| formula | case | method | average bond length for the stretching mode [Å] |
|---|---|---|---|
| α-cristobalite SiO2(101) with 4.9 single silanols per nm² | band of the Si-O stretch of OH bonded to Si (mixed with the bend of OH bonded to Si; motion of the slab's own bonds; 2 modes per cell) at the reacting site before the step Mo(CO)6 → Mo(CO)5* + CO, 1.6 nm² cell | rev-vdW-DF2 | 1.645 |